4H-Ag [P63/mmc], (10-11) face, 9.0 Å thick film | SCC-DFTB (tight binding) | electronic DOS in a window of about ±0.2 eV centered on the Fermi energy 0.360 states/eV per atom
Ag5Sc6Sn [Immm], (0 0 1) face, 7.2 Å thick film | r2SCAN+D3(BJ) | surface formation energy 1.54 J m-2
Cl3RbSn [P21/m], (1 0 0) face, 5.5 Å thick film | r2SCAN+D3(BJ)-ATM | VBM depth below vacuum 6.76 eV
As2Cd2GeP2Sn [C2] | DFT-LDA (remark: doubtful: it includes the strain energy of another functional's geometry) | E_f -0.06 eV atom⁻¹
Mn3WO6 [R-3], Ta substituting for W (site 1 of 2), 1 in 4 | r2SCAN+rVV10 (remark: not the ground state) | reflectance (589 nm) 17.88 % | n at 589 nm 1.965 | k at 589 nm 0.883 | n at 193 nm 2.119 | k at 193 nm 0.992
MnNbPd2 [P4/mmm], molybdenum-on-niobium substitution (MoNb), substituted fraction x = 1/8 | DFT-LDA (remark: doubtful) | electronic DOS in a window of about ±0.4 eV centered on the Fermi energy 0.633 states/eV per atom | spin polarization around the Fermi energy -56.10 % | total magnetic moment per cell 13.87 Bohr magnetons | maximum local spin moment 2.605 Bohr magnetons
CCrN3Ti3 [R3m], neutral nitrogen vacancy defect (VN) (site 2 of 3), 32-atom simulation cell | BEEF-vdW | electronic DOS in a window of about ±0.4 eV centered on the Fermi energy 0.381 states/eV per atom | spin polarization around the Fermi energy -5.31 % | total magnetic moment per cell 7.796 Bohr magnetons | maximum local spin moment 2.335 Bohr magnetons
Fe2NbV [P4/mmm], (1 1 0) face, 3.9 Å thick film | GGA-PBEsol (remark: doubtful) | surface formation energy 2.76 J m-2
NbSnZr [I4/mmm] | MACE-MPA-0 (machine-learned potential) | elastic tensor component C44 55.20 GPa | Poisson's ratio νH in the Hill approximation 0.331
CoHf2Ta2Zr [I-4m2] | r²SCAN | magnetic moment 0.14 Bohr magnetons per atom
Ca2N4SnZr [P2/m], scandium-on-calcium substitution (ScCa) (site 2 of 2), substituted fraction x = 1/8 | TM | computed largest energy gap near the Fermi level 1.071 eV | computed energy separation between the highest filled and lowest empty states 0.000 eV
Co2Ga4IrNi [R-3m], (11-20) face, 10.3 Å thick film | HISS (remark: doubtful) | WF 4.74 eV
Hf2N4NbZr [I-4m2] | GGA-PBEsol | cell volume per atom 11.3 Å^3/atom
Hf2WTiO8 [Imm2] | GGA-PBEsol | vL (polycrystal) 6.469 km s⁻¹ | transverse wave speed cT in a polycrystalline solid 3.349 km s⁻¹ | Debye temperature from elastic constants 492.3 K
Fe3PtNi2, (110) film, about 7 Å thick (on the ordered crystal's own axes) | HISS | magnetic moment 1.96 Bohr magnetons per atom
TiCu2Sb [P4/mmm], Ge substituting for Sb, 1 in 8 | r²SCAN | substitutional energy -0.31 eV
Ba2Sr2Ca3 [R-3m], neutral Sr-on-Ca antisite (next to 2 Ba and 6 Sr), 28-atom cell | GGA-PBEsol | electronic DOS in a window of about ±0.4 eV centered on the Fermi energy 1.393 states/eV per atom
RbNa4I5 [C2/m], (010) surface, 6.9 Å film | HSE03 | VBM depth below vacuum 5.80 eV
V13W3 [Amm2], niobium-on-tungsten substitution (Nb_{W}) (next to 12 V and 2 W), substituted fraction x = 1/6 | r²SCAN | substitutional energy 0.45 eV
anti-PbCl2-type Rb2Te, (1 1 0) face, 9.4 Å thick film | HSE12s+SOC | computed band-gap energy 1.98 eV; vs observed: bulk Rb2Te (phase not stated): band gap = 3.3 eV
ILaNiO6 [P312], (11-20) face, 10.4 Å thick film | r2SCAN+rVV10 (remark: doubtful: it includes the strain energy of another functional's geometry) | surface formation energy 1.35 J m-2
Fe3C-type Pt3Si, (1 0 0) face, 13.8 Å thick film | r²SCAN | electronic DOS in a window of about ±0.2 eV centered on the Fermi energy 0.394 states/eV per atom
Co6Cu3Ni [P3m1], palladium-on-copper substitution (PdCu) (site 1 of 3), Pd doping level: 16.7% | HSE | electronic DOS in a window of about ±0.4 eV centered on the Fermi energy 0.315 states/eV per atom | spin polarization around the Fermi energy -25.72 % | total magnetic moment per cell 25.95 Bohr magnetons | maximum local spin moment 2.190 Bohr magnetons
Cs2F6KRh [Fm-3m], (1 1 0) face, 6.4 Å thick film | HSE | surface formation energy 0.33 J m-2